the gas-phase reaction InMe(OMe)2 → InMe(OMe) + OMe was studied in PBE0-D3(BJ), where its In-O distance to the leaving ligand in the reactant equals 1.989 Å, its total Wiberg-Mayer bond order to the leaving ligand equals 0.75, its relaxed force constant of the bond that breaks equals 277 N/m, its Bader charge on the leaving ligand in the reactant equals -0.66 e and its electronic dissociation energy to unrelaxed fragments equals 306 kJ/mol.